Calculated properties

When a sheet of Sn3CuO4 (Amm2) (2 layers) is calculated with hybrid DFT (HSE06), the calculated energy gap is 0.00 eV.
We ran DFT (LDA) on a NH4At(110) slab (P-43m) (15.4-Å-thick slab) and found that its calculated energy gap is 4.68 eV.